First-principles data

HI on the (0001) surface of ruthenium precovered with 6.9 CH3 species per nm², cell cross-section 1.02 nm^2; optB88-vdW//rev-vdW-DF2 (remark: the same calculation in rev-vdW-DF2 missed its lab check on clean surfaces); binding energy to the surface (negative if bound): -0.28 eV
Zr(NMe2)4 adsorbed on bare GaAs(110), intact molecule, surface coverage 0.74 nm^-2; r²SCAN+rVV10 (remark: this method missed its lab check); ΔE_ads (negative means binding): -2.20 eV